MN15-L run on NiMnO2 (Cmmm), pressure: 8 GPa (remark: doubtful) finished: magnetic moment = 0.75 μB/atom
r²SCAN run on NiPtF6 (R-3), -0.75% biaxial strain in the (10-10) plane finished: magnetic moment = 0.25 μB/atom [experimental value: unstrained NiPtF6 (LiSbF6 type, R-3): saturation moment per atom = 0.136 μB (4.2 K, magnetization vs 1/H)]